PW91 run on AlO6ScY2 in P4/mmm finished: atomic volume = 11.5 Å³ per atom
MACE-MPA-0 (machine-learned potential) run on Al2Cu2Ti3 in I4mm, -4.5% biaxial strain in the (001) plane finished: atomic volume = 14.4 Å³ per atom